Calculated properties

amorphous In-Ga-Zn oxide (In:Ga:Zn = 2:1:3), O atom (of a hydroxyl; neighbours In at 2.12 Å (which has 5 O), Zn at 2.24 Å (5 O), In at 2.28 Å (6 O); H at 1.009 Å; 1.01 Å from the defect) at interstitial H (charge +1; as a hydroxyl; nearest metals Zn at 2.5 Å, In at 2.7 Å, In at 2.7 Å, In at 2.7 Å and Zn at 2.9 Å) by LAK with a full core hole on r²SCAN geometries (remark: such values missed their lab check; a learned potential made the glass; includes a lasting rearrangement of the glass) → shift in the O K-edge absorption threshold with respect to the same atom without the defect 1.84 eV, O K-edge XANES centroid shift (same atom, with defect minus without) 1.26 eV